First-principles data

Rb₂K₂SI₂ in I4/mmm by r2SCAN+rVV10 => effective hole mass parallel to the ab plane 1.1 m₀
LaCrSe₃ in Pnma by DFT-r2SCAN => m*h,b 0.31 m₀, a-axis hole mass mh,a 0.37 m₀, hole effective mass along the c axis 1.6 m₀
Ra3Y4O9 in R32 by DFT-r2SCAN => effective hole mass parallel to the ab plane 4.5 m₀, hole effective mass along the c axis 3.9 m₀
potassium nitrite in P2₁/c by DFT-r2SCAN => hole mass mh at 9 degrees from [10−1] 18 m₀, m*h,b 22 m₀, hole mass mh at 18 degrees from [101] 26 m₀
C₈H₁₆N₆NiO₄ in P2₁/c by r2SCAN+rVV10 => m*h,b 24 m₀
Sr₃O(OH)₄ in P-3m1 by r2SCAN+rVV10 => effective hole mass parallel to the ab plane 3.8 m₀
K₂Ga₂As₂O₇ in Imm2 by DFT-r2SCAN => m*h,b 0.84 m₀, a-axis hole mass mh,a 6.0 m₀
Rb₄AsCl in I4₁/amd by r2SCAN+rVV10 => effective hole mass parallel to the ab plane 4.9 m₀, hole effective mass along the c axis 1.5 m₀
CsLiMgS₂ in I-4m2 by r2SCAN+rVV10 => effective hole mass parallel to the ab plane 2.3 m₀, hole effective mass along the c axis 1.8 m₀
Sr₂Co(PO₄)₂ in P2₁/c by r2SCAN+U => hole effective mass along the c axis 25 m₀
Sc₂OI₃ in C2/m by r2SCAN+rVV10 => m*h,b 3.1 m₀, hole effective mass at 3 degrees from the crystallographic c direction 27 m₀
calcia in P6₃/mmc by DFT-r2SCAN => effective hole mass parallel to the ab plane 3.1 m₀, hole effective mass along the c axis 0.41 m₀